HSE12s predicts that the Ir_{Cu} defect in trigonal Cu2Al3 in P-3m1, No. 164 (1 in 12) has a density of states within about 0.4 eV of the Fermi level of 0.226 states/eV per atom.